First-principles data

Formula, Symmetry, System, Functional, Remark, Result
LiNaNb2O6, No. 146, +1.5% shear deformation between [0001] and [1-100], HSE06@PBE, -, calculated lowest direct bandgap 5.090 eV
AlBi2O6Sc, No. 146, -, DFT-PBE, -, formation energy from the elements -2.18 eV/atom
TiSSe, P-3m1, on the lattice of HfSSe, r2SCAN+D3(BJ), -, B_0 16 GPa
tausonite (strontium titanate), -, at 6 gigapascals, DFT-PBEsol, doubtful, softest optical mode frequency at q = 0 (negative if unstable) 80.96 cm^-1
Sr2AgAuBi2, P-6m2, -, DFT-PBE, -, cell volume per atom 30.9 Å3/atom
Fe3CoPt4Ag4, Pmm2, -, WC, -, DOS within ~0.4 eV of E_F 0.904 states/eV per atom; spin polarization around the Fermi energy -62.74 %; maximum local spin moment 3.187 μB
W2N, I41/amd, on the lattice of Ti2N, DFT (LDA), -, calculated VBM–CBM gap 0.00 eV
BaLaGaO4, I4mm, +1.5% uniaxial strain along [001], MACE-MPA-0+D3(BJ) (machine-learned potential), -, strain energy 1.177 meV per atom; uniaxial stress (tension positive) 1.400 GPa
AgAlF5K, No. 47, +2.25% shear deformation between [001] and [100], PBE+D3, -, strain energy 0.623 meV per atom; τ_shear 0.295 GPa
HfMn2P, No. 141, -, DFT-PBE, -, formation energy from the elements -0.77 eV/atom
MoSi4C5, P3m1, +2.4% uniaxial strain along [11-20], DFT-PBEsol, -, unit-cell edge length a 3.097 Å; c-axis length 13.05 Å; mass per unit volume 4.051 g/cm³; average nearest-neighbor distance 1.902 Å; smallest first-neighbour distance of carbon 1.887 Å; d_max from C to its first coordination shell 2.088 Å
Ge3SSeTe, No. 156, -, MACE-MPA-0 (machine-learned potential), -, formation energy from the elements -0.16 eV/atom
Ag3CuI4, No. 215, under biaxial strain of +2.4% in the (110) plane, HSE03, -, calculated lowest direct bandgap 2.151 eV
mercurous molybdate, -, 2D sheet, DFT-PBE, -, calculated lowest direct bandgap 2.338 eV
In2GaAlSb4, P-4m2, -, DFT-HSE06, -, calculated VBM–CBM gap 0.38 eV
Co2Cu3Ni, No. 164, -, DFT-r2SCAN, -, calculated VBM–CBM gap 0.00 eV